Calculated properties

formula & symmetry & expt. & method & theoretical widest DOS gap near the Fermi level E$_F$ [eV] & theoretical HOMO-LUMO energy gap ΔE$_{HL}$ [eV] \\
\hline
zinc-blende ZnS & F-43m & band gap 3.6 eV (sphalerite) & DD-PBE0 & 3.396 & 3.396 \\